DFT results

When RhZn4 (space group I4/m) is calculated with r²SCAN, the reflectance at a wavelength of 450 nm is 50 %, the reflectance at a wavelength of 550 nm is 55 %, the reflectance at a wavelength of 633 nm is 58 % and the reflectance at a wavelength of 650 nm is 58 %. We ran r²SCAN on Al3Hf3IrSi2 (space group P-62m) and found that its reflectance at a wavelength of 450 nm is 47 %, its reflectance at a wavelength of 550 nm is 55 %, its reflectance at a wavelength of 633 nm is 54 % and its reflectance at a wavelength of 650 nm is 53 %. When Sb3Te (space group R-3m) is calculated with r2SCAN+rVV10, the reflectance at a wavelength of 450 nm is 91 %, the reflectance at a wavelength of 550 nm is 92 %, the reflectance at a wavelength of 633 nm is 92 % and the reflectance at a wavelength of 650 nm is 91 %. When Zr2Co (space group I4/mcm) is calculated with r²SCAN, the reflectance at a wavelength of 450 nm is 55 %, the reflectance at a wavelength of 550 nm is 61 %, the reflectance at a wavelength of 633 nm is 61 % and the reflectance at a wavelength of 650 nm is 61 %. When AlSc3 (space group Pm-3m) is calculated with r²SCAN, the reflectance at a wavelength of 450 nm is 43 %, the reflectance at a wavelength of 550 nm is 57 %, the reflectance at a wavelength of 633 nm is 60 % and the reflectance at a wavelength of 650 nm is 60 %. We ran r²SCAN on La2Pt4SbSi3 (space group P-4m2) and found that its reflectance at a wavelength of 450 nm is 45 %, its reflectance at a wavelength of 550 nm is 47 %, its reflectance at a wavelength of 633 nm is 50 % and its reflectance at a wavelength of 650 nm is 50 %. We ran r²SCAN on HfNi2Zn3 (space group P6/mmm) and found that its reflectance at a wavelength of 450 nm is 48 %, its reflectance at a wavelength of 550 nm is 49 %, its reflectance at a wavelength of 633 nm is 53 % and its reflectance at a wavelength of 650 nm is 55 %. We ran r²SCAN on Pt3Si4TiY2 (space group P-4m2) and found that its reflectance at a wavelength of 450 nm is 46 %, its reflectance at a wavelength of 550 nm is 48 %, its reflectance at a wavelength of 633 nm is 54 % and its reflectance at a wavelength of 650 nm is 54 %. We ran r²SCAN on La8N3O5 (space group R-3m) and found that its reflectance at a wavelength of 450 nm is 6 %, its reflectance at a wavelength of 550 nm is 35 %, its reflectance at a wavelength of 633 nm is 83 % and its reflectance at a wavelength of 650 nm is 87 %. We ran r²SCAN on MgRu3Y2 (space group P63/mmc) and found that its reflectance at a wavelength of 450 nm is 59 %, its reflectance at a wavelength of 550 nm is 60 %, its reflectance at a wavelength of 633 nm is 60 % and its reflectance at a wavelength of 650 nm is 60 %. When SrRh2Si (space group Pmmn) is calculated with r²SCAN, the reflectance at a wavelength of 450 nm is 44 %, the reflectance at a wavelength of 550 nm is 49 %, the reflectance at a wavelength of 633 nm is 56 % and the reflectance at a wavelength of 650 nm is 56 %. We ran r²SCAN on AgTi2V (space group P4/mmm) and found that its reflectance at a wavelength of 450 nm is 54 %, its reflectance at a wavelength of 550 nm is 57 %, its reflectance at a wavelength of 633 nm is 54 % and its reflectance at a wavelength of 650 nm is 54 %.